{"compound": "α-cristobalite SiO2(101) with 4.9 single silanols per nm²", "system": "F atom (in F4H2NW; bonded to W; accepting 2 H bonds from O; one of 4 alike) of the adsorbed product of the step O-WF5* + NH3 → O-WF4(NH2)* + HF (earlier: WF6 binds at O-H and loses F as HF), coverage 0.61 per nm²", "method": "PBEsol ΔSCF on r2SCAN+rVV10 geometries", "remark": "not checked against measurements; the product may have lower forms", "F 1s core-level shift with respect to W-bound F in gaseous WF6 [eV]": -2.03}
{"compound": "molybdenite (MoS2)", "space_group": "P63/mmc", "system": "interstitial hydrogen atom neighboring a fluorine atom occupying a sulfur lattice site, 2H polytype, at the measured lattice, charge 0, atom: F with 2 Mo at 2.16 Å and 2 S at 2.68 Å, part of the defect", "method": "HSE06 ΔSCF on r2SCAN geometries", "remark": "such values missed their lab check, which had only other elements", "F 1s core-level binding energy shift relative to substitutional F on the S site in charge state -1 [eV]": 0.65}
{"compound": "GaN", "system": "fluorine atom occupying a nitrogen lattice site neighboring a fluorine atom occupying a nitrogen lattice site, charge 0, atom: F with 3 Ga at 1.92 to 2.35 Å and 1 F at 2.46 Å, part of the defect", "method": "r2SCAN ΔSCF", "remark": "such values missed their lab check, which had only other elements", "F 1s core-level binding energy shift relative to substitutional F on the N site in charge state +2 [eV]": -1.80, "F 1s initial-state CLS vs. F_N (q = +2) [eV]": -2.13, "final-state component of the F 1s CLS (vs. F_N with q = +2) [eV]": 0.33}
{"compound": "bare InP(110)", "system": "F atom (bonded to P of the surface) of reacted F2 (split into F (on P) and F (on In)), coverage 0.68 per nm²", "method": "PBEsol ΔSCF on r2SCAN+rVV10 geometries", "remark": "not checked against measurements; other products may be lower", "F 1s BE shift (reference: F attached to F in F2 vapor) [eV]": -6.12}